DFT results

monoclinic Al2LaBa2Sb4 (space group C2/m, #12)
functional: r2SCAN+rVV10
plasma frequency: 2.38 eV
rms Fermi velocity: 3.95 ×10⁵ m/s
resistivity times mean free path: 42.2 ×10⁻¹⁶ Ω m²
lowest plasma frequency: 1.29 eV
highest plasma frequency: 3.51 eV
resistivity times mean free path along best axis: 24.3 ×10⁻¹⁶ Ω m²

YCu2Al9 (space group I41/amd)
functional: DFT-r2SCAN
plasma frequency: 4.54 eV
rms Fermi velocity: 5.52 ×10⁵ m/s
resistivity times mean free path: 14.2 ×10⁻¹⁶ Ω m²
lowest plasma frequency: 3.99 eV
highest plasma frequency: 5.47 eV
resistivity times mean free path along best axis: 10.0 ×10⁻¹⁶ Ω m²